First-principles data

crystal & space group & method & mean atoms-in-molecules (AIM) basin volume for Li [Å³] & mean atoms-in-molecules (AIM) basin volume for Mn [Å³] & mean atoms-in-molecules (AIM) basin volume for Ru [Å³] & mean atoms-in-molecules (AIM) basin volume for O [Å³] \\
\hline
monoclinic Li$_{2}$MnO$_{6}$Ru & C2 & r2SCAN+U & 3.1 & 6.6 & 9.4 & 13.6 \\